DFT results

* As1 Br6 Rb3 (P2_1/c, no. 14): r2SCAN+rVV10 volume per atom 36 Å³ per atom
* Ga1 Pt5 Sn1 (P4/mmm, no. 123): r2SCAN volume per atom 16 Å³ per atom
* Ni1 Sc1 Sn3 (Cmmm, no. 65): r2SCAN volume per atom 22 Å³ per atom
* Cr4 Ga1 S8 Zn1 (F-43m, no. 216): r2SCAN volume per atom 18 Å³ per atom
* Cr1 Ti1 V1 (I4mm, no. 107): r2SCAN volume per atom 14 Å³ per atom
* Mg1 Np1 Rb1 Te3 (Cmcm, no. 63): r2SCAN+rVV10 volume per atom 37 Å³ per atom
* CaRuRhP2 (I-4m2): r2SCAN volume per atom 16 Å³ per atom
* F2 Fe1 N2 (C2/m, no. 12): r2SCAN+rVV10 volume per atom 14 Å³ per atom
* Au4 La1 Sr1 (Immm, no. 71): r2SCAN volume per atom 25 Å³ per atom
* Hf2TiNi2Pd2As4 (Pm): r2SCAN volume per atom 16 Å³ per atom
* ordered CsMg0.5Zn0.5Sb (Ibam, no. 72): r2SCAN+rVV10 volume per atom 34 Å³ per atom
* Ag5 Br12 Cu1 (P-1, no. 2): r2SCAN+U+rVV10 volume per atom 27 Å³ per atom
* Co1 Ir2 Mo1 (Cmcm, no. 63): r2SCAN volume per atom 14 Å³ per atom
* B2 La1 Ni8 Sr1 (P6/mmm, no. 191): r2SCAN volume per atom 13 Å³ per atom
* KVCl2F2 (Cmmm): r2SCAN+U volume per atom 20 Å³ per atom
* Fe1 Mg1 Pd2 (P4/mmm, no. 123): r2SCAN volume per atom 15 Å³ per atom
* Cs2 K1 Sb2 (C2/c, no. 15): r2SCAN+rVV10 volume per atom 48 Å³ per atom
* Er3 N1 O1 S2 (C2/m, no. 12): r2SCAN volume per atom 19 Å³ per atom
* RbGdF4 (P4/mmm): r2SCAN volume per atom 17 Å³ per atom
* Ag1 Bi4 Y2 (P-4m2, no. 115): r2SCAN+rVV10 volume per atom 28 Å³ per atom
* Cu3 Hf2 Pd1 (P4mm, no. 99): r2SCAN volume per atom 15 Å³ per atom
* Au1 Cu3 Sb4 Sr2 (P-4m2, no. 115): r2SCAN volume per atom 23 Å³ per atom
* Li4 O8 Pd3 Pt1 (C2/m, no. 12): r2SCAN volume per atom 10 Å³ per atom
* Ag1 Ba1 Sr1 Zn1 (F-43m, no. 216): r2SCAN volume per atom 32 Å³ per atom
* La5AuGa4Al15 (I4mm): r2SCAN volume per atom 21 Å³ per atom
* Ba1 In1 La1 O4 (Pca2_1, no. 29): r2SCAN volume per atom 16 Å³ per atom
* NpH2F4 (P2/m): r2SCAN+rVV10 volume per atom 15 Å³ per atom
* Ce2AcUO8 (Pmmm): r2SCAN+U volume per atom 14 Å³ per atom
* NbMoCo (Fddd): r2SCAN volume per atom 15 Å³ per atom
* RbCoZnH6 (P312): r2SCAN volume per atom 11 Å³ per atom
* CrSeS (P-6m2): r2SCAN+rVV10 volume per atom 19 Å³ per atom
* C14H12Br2O2 (P-1): r2SCAN+rVV10 volume per atom 10 Å³ per atom